DFT results

A Cl atom (in Cl5Si2; bonded to Si; one of 5 alike) of the adsorbed product of the step O-H* + Si2Cl6 → O-Si(SiCl3)Cl2* + HCl (SiCl3 = trichlorosilyl) on a-Al2O3 functionalized with OH at 7.2 groups/nm² (at a coverage of 0.90/nm²) was studied in HSE06 ΔSCF on r²SCAN+rVV10 geometries (remark: not checked against measurements; one small patch, and a learned potential made the glass; the surface is metastable, as it has a lower form; the product may have lower forms), where its Cl 2p3/2 XPS chemical shift referenced to the Cl atom bonded to Si in the free Si2Cl6 molecule equals -1.17 eV.